Computed values

With r2SCAN meta-GGA, we obtain for the (110) surface of BaH2TeO2F4 (space group Pmn21) (ending in half a plane of H2F2 over F, from the bulk band edges) an ionization potential (IP) of 6.88 eV. Calculations on K4B10O15(OH)4(11-1) surface (space group C2/c, no. 15) (top layer K, then half a plane of K2H2 and O, from the bulk band edges) with HSE06 hybrid DFT yield an ionization potential (IP) of 6.65 eV. With r2SCAN+rVV10, we obtain for BaLaAuTe2S(130) surface (space group Cmcm, no. 63) (top layer Au, then S, from the bulk band edges) an ionization potential (IP) of 4.25 eV. With HSE06 hybrid DFT, we obtain for the (111) surface of strontium niobium oxide Sr6NbO8 (space group Fm-3m, no. 225) (top layer half a plane of Sr, then O, from the bulk band edges) an ionization potential (IP) of 3.16 eV. Calculations on the (111) surface of CaF2 (space group Fm-3m) (ending in F over Ca, from the bulk band edges) with r2SCAN meta-GGA yield an ionization potential (IP) of 8.60 eV. In experiments on CaF2 (Fm-3m), the ionisation energy is 11.96 eV (printed as work function, counted from valence band top). With HSE06 hybrid DFT, we obtain for LiSrBS3(010) surface (space group Pnma, no. 62) (top layer half a plane of Li, then S, from the bulk band edges) an ionization potential (IP) of 6.03 eV. Calculations on Cu2CdSiS4(105) surface (space group I-42m, no. 121) (top layer Cu, then S and Cd, from the bulk band edges) with HSE06 hybrid DFT yield an ionization potential (IP) of 5.91 eV. With HSE06 hybrid DFT, we obtain for the (001) surface of yttrium magnesium scandium selenide YMgScSe4 (space group Imma, no. 74) (top layer half a plane of Mg, then 2 Se, from the bulk band edges) an ionization potential (IP) of 5.73 eV. Calculations on the (10-11) surface of barium calcium magnesium fluoride BaCaMgF6 (space group P-31c, no. 163) (top layer F, then F and Mg, from the bulk band edges) with HSE06 hybrid DFT yield an ionization potential (IP) of 9.78 eV. Calculations on the (10-10) surface of zinc manganese tin fluoride ZnMnSnF6 (space group P-31c, no. 163) (top layer Zn (out of ZnMn), then half a plane of F, half a plane of F, Mn (out of ZnMn) and Sn2F4, from the bulk band edges) with HSE06 hybrid DFT yield an ionization potential (IP) of 6.76 eV. With HSE06 hybrid DFT, we obtain for the (110) surface of barium indium gallium oxide Ba2InGaO5 (space group Imma, no. 74) (top layer half a plane of InO, then Ba, from the bulk band edges) an ionization potential (IP) of 4.68 eV. Calculations on Na2S2O6·2H2O(001) surface (space group Pnma, no. 62) (top layer 2 H, then O, from the bulk band edges) with r2SCAN meta-GGA yield an ionization potential (IP) of 7.58 eV. With r2SCAN+rVV10, we obtain for the (001) surface of barium samarium sulfide BaSm2S4 (space group Pnma, no. 62) (top layer S, then S and Ba, from the bulk band edges) (remark: 4f levels left out) an ionization potential (IP) of 6.02 eV. With HSE06 hybrid DFT, we obtain for the (010) surface of lisiguangite (BiCuPtS3) (top layer BiCuPtS3, then BiCuPtS3, from the bulk band edges) an ionization potential (IP) of 5.69 eV. Calculations on the (01-13) surface of CdI2-type VI2 (space group P-3m1) (ending in I over V, from the bulk band edges) with r2SCAN+U+rVV10 yield an ionization potential (IP) of 5.57 eV. With r2SCAN meta-GGA, we obtain for PbFCl-type LaSF(111) surface (top layer La, then S, from the bulk band edges) an ionization potential (IP) of 4.62 eV. Calculations on the (10-10) surface of BaCoO2 (space group P3121) (ending in CoO over Ba, from the bulk band edges) with r2SCAN+U yield an ionization potential (IP) of 3.42 eV. Calculations on Cu2CdSnTe3S(11-1) surface (space group Cm, no. 8) (top layer half a plane of Cd, then Te, from the bulk band edges) with r2SCAN+rVV10 yield an ionization potential (IP) of 4.35 eV. Calculations on the (010) surface of barium aluminum oxide BaAl4O7 (space group Pnma, no. 62) (top layer BaO, then Al, from the bulk band edges) with HSE06 hybrid DFT yield an ionization potential (IP) of 6.81 eV. With HSE06 hybrid DFT, we obtain for the (001) surface of CdZnS2 (space group I-42d) (ending in Cd (out of CdZn) over 2 S, from the bulk band edges) an ionization potential (IP) of 6.03 eV. Calculations on ordered Cd0.5Zn0.5Se(100) surface (space group Pmn21, no. 31) (top layer CdZnSe2, then CdZnSe2, from the bulk band edges) with r2SCAN+rVV10 yield an ionization potential (IP) of 5.81 eV. With r2SCAN meta-GGA, we obtain for the (001) surface of gadolinium yttrium oxide Gd5Y11O24 (space group P1, no. 1) (top layer O, then YO, O and Y2O, from the bulk band edges) an ionization potential (IP) of 5.10 eV. With r2SCAN+rVV10, we obtain for Cs3NpO2Cl4(11-1) surface (space group C2/c, no. 15) (top layer Cs2Cl, then 2 Cl, from the bulk band edges) an ionization potential (IP) of 4.42 eV. Calculations on CaNiH3BP2O10(11-1) surface (space group C2/c, no. 15) (top layer O (out of HO), then O, from the bulk band edges) with r2SCAN+U yield an ionization potential (IP) of 7.33 eV.